Formula & Space group & Case & Method & N(E) within ~0.2 eV of E$_{F}$ [states/eV per atom] \\
\hline
MoRh2Zn & P4/mmm & (110) surface, 3.9 Å film & r2SCAN & 1.153 \\
CaLa2Ni2 & Cmmm & (100) surface, 8.3 Å film & HSE06 & 0.709 \\
CaAuAl & P4/nmm & (100) surface, 19.3 Å film & r²SCAN+SOC & 0.477 \\
SnAsSe3 & R3m & sheet, 2 layers & rev-vdW-DF2 & 0.524 \\